Computed values

* Th₇Rh₃ (P6₃mc): DFT (r2SCAN) perceptual lightness L* 86, a* value 0.00, b* (CIELAB color) 7, C*ab 7
* Y₂NiRu₃ (R3̄m): hybrid DFT (HSE06) calculated band gap Eg 0.0 eV
* C₁₀H₁₂CuN₄O₆S₂ (P1̄): r2SCAN+rVV10 2p-projected electron count per N site in the occupied bands 3.9, normalized first moment of the occupied N 2p projected density of states about the VBM -5.93 eV, 1s-projected electron count per H site in the occupied bands 0.5, normalized first moment of the occupied H 1s projected density of states about the VBM -7.27 eV, 3p-projected electron count per S site in the occupied bands 3.8, normalized first moment of the occupied S 3p projected density of states about the VBM -4.25 eV
* ordered K₁.₅Na₀.₅RuO₄ (C2/c): DFT (r2SCAN) atomic volume 16 Å^3/atom